{"compound": "TaRhNi4O8", "space_group": "Immm, No. 71", "method": "HSE06 hybrid DFT", "HSE06 mean altermagnetic band splitting [eV]": 0.043}
{"compound": "Ni9CoY2", "space_group": "Immm, No. 71", "method": "r2SCAN meta-GGA", "D_calc [g/cm³]": 7.95, "E_hull (compound itself excluded from the hull) [meV/atom]": 10}
{"compound": "LiSi2N3", "space_group": "Cmc21, No. 36", "method": "r2SCAN meta-GGA", "shear modulus of elasticity [GPa]": 132, "Young's modulus of elasticity [GPa]": 314}
{"compound": "RuCsClO6", "space_group": "P-1, No. 2", "method": "r2SCAN meta-GGA", "E_f [eV per atom]": -0.83}
{"compound": "SrTiO5Te", "space_group": "P21/c, No. 14", "method": "r2SCAN meta-GGA", "D_calc [g/cm³]": 5.17, "crystal binding energy relative to isolated atoms [eV per atom]": 5.38}
{"compound": "GaSb3O6", "space_group": "P21, No. 4", "method": "r2SCAN+rVV10", "E_f [eV per atom]": -1.55}
{"compound": "Pd11CoSi4", "space_group": "Pm, No. 6", "system": "double counting: fixed, bands: pbesol, kelvin: 600", "method": "PBEsol+DMFT at 600 K with a fixed double counting, paramagnetic", "paramagnetic DMFT band gap [eV]": 0.0, "mass enhancement m*/m from DFT+DMFT": 2.21, "Sommerfeld coefficient γ per formula unit from DMFT [mJ/(mol K²)]": 34.3, "DMFT long-time local moment along one axis in the paramagnetic state, maximum over sites [Bohr magnetons]": 1.12, "maximum instantaneous local moment along a single axis (DMFT) [Bohr magnetons]": 1.65}
{"compound": "Fe4Mo2O9", "space_group": "P-1", "method": "r2SCAN+U", "computed direct gap Eg^dir [eV]": 1.15}
{"compound": "SiSe3", "space_group": "Cmcm, No. 63", "method": "r2SCAN+rVV10", "magnetic moment [μB per atom]": 0.00}
{"compound": "ZnO", "space_group": "P42/mnm", "method": "HSE06 hybrid DFT", "computed direct gap Eg^dir [eV]": 2.56, "measured": "ZnO (P63mc): band gap 3.2 eV (bulk)"}
{"compound": "TiC6", "space_group": "R-3m, No. 166", "method": "r2SCAN meta-GGA", "bulk modulus [GPa]": 234}
{"compound": "AlSrSbO4", "space_group": "Pccn, No. 56", "method": "r2SCAN meta-GGA", "E_f [eV per atom]": -2.59}